Calculated properties

orthorhombic TaVMo₂B₄ (Amm2) by DFT-r2SCAN → field gradient Vzz (Ta) -3.41 ×10²¹ V/m², field gradient's asymmetry (Ta) 0.68, quadrupole coupling size (Ta) 261 MHz, highest NQR line (Ta) 53.2 MHz, field gradient Vzz (V) -0.54 ×10²¹ V/m², field gradient's asymmetry (V) 0.28